Simulation summary

Q: What does r2SCAN+rVV10, harmonic give for LiGeSbTe3 [#8]?
A: The highest optical phonon frequency at the Gamma point calculated with r2SCAN without LO/TO splitting is 208 cm-1 and the r²SCAN maximum phonon frequency ω_max is 227 cm-1.